compound; symmetry; method; result
hexagonal Mo3Mg2O8; P63mc; r²SCAN+U; "elastic constant (C11) 359 GPa; elastic constant (C12) 134 GPa; elastic constant (C13) 104 GPa; elastic constant (C33) 245 GPa; elastic constant (C44) 60.6 GPa"
rhombohedral GaInAsP; R3m; r²SCAN+rVV10 and r²SCAN; "elastic constant (C11) 124 GPa; elastic constant (C12) 42.2 GPa; elastic constant (C13) 38.9 GPa; elastic constant (C33) 148 GPa; elastic constant (C44) 34.1 GPa; elastic constant (C14) -11.0 GPa"
orthorhombic GaNaCl4; P212121; r²SCAN+rVV10 and r²SCAN; "elastic constant (C44) 6.8 GPa; elastic constant (C55) 8.9 GPa; elastic constant (C66) 8.1 GPa"
monoclinic ZnGeAsP; Cc; DFT (r2SCAN); "elastic constant (C44) 64.0 GPa; elastic constant (C55) 64.0 GPa; elastic constant (C66) 35.0 GPa; elastic constant (C15) -0.4 GPa; elastic constant (C25) 0.9 GPa; elastic constant (C35) -0.6 GPa"
orthorhombic TaLaSr2N4; Pmn21; DFT (r2SCAN); "elastic constant (C11) 125 GPa; elastic constant (C12) 88.0 GPa; elastic constant (C13) 67.0 GPa; elastic constant (C22) 139 GPa; elastic constant (C23) 78.1 GPa; elastic constant (C33) 84.7 GPa"
monoclinic In2Ag2SiSe6; Cc; r²SCAN+rVV10 and r²SCAN; "elastic constant (C44) 16.8 GPa; elastic constant (C55) 18.1 GPa; elastic constant (C66) 17.1 GPa; elastic constant (C15) -1.7 GPa; elastic constant (C25) 0.0 GPa; elastic constant (C35) -1.7 GPa"
monoclinic Zr4Sr3BaO12; Pm; DFT (r2SCAN); "elastic constant (C44) 89.7 GPa; elastic constant (C55) 85.4 GPa; elastic constant (C66) 86.3 GPa; elastic constant (C15) -0.5 GPa; elastic constant (C25) -4.0 GPa; elastic constant (C35) -5.0 GPa"
Rb2S3; Cmc21; r²SCAN+rVV10 and r²SCAN; "elastic constant (C44) 9.0 GPa; elastic constant (C55) 12.8 GPa; elastic constant (C66) 13.9 GPa"
orthorhombic HfZnSr2S5; Cmc21; DFT (r2SCAN); "elastic constant (C44) 28.2 GPa; elastic constant (C55) 35.8 GPa; elastic constant (C66) 34.9 GPa"
monoclinic Al2GaN3; Cm; DFT (r2SCAN); "elastic constant (C11) 372 GPa; elastic constant (C12) 111 GPa; elastic constant (C13) 125 GPa; elastic constant (C22) 393 GPa; elastic constant (C23) 128 GPa; elastic constant (C33) 370 GPa"
CuGaSeS; I212121; DFT (r2SCAN); "elastic constant (C44) 49.0 GPa; elastic constant (C55) 47.1 GPa; elastic constant (C66) 49.9 GPa"
monoclinic VP2O7; P21; r²SCAN+U and HSE06; elastic constant (C46) -22.2 GPa